Computed values

SbAs, (11-20) slab, t ≈ 10 Å, outermost Sb atoms replaced with Sn by PBE → work function Φ 4.56 eV